Simulation summary

HfWNbC3 (No. 156), on the lattice of HfWVC3 by DFT-PBEsol -> density of states within about 0.2 eV of the Fermi energy 0.326 states/eV per atom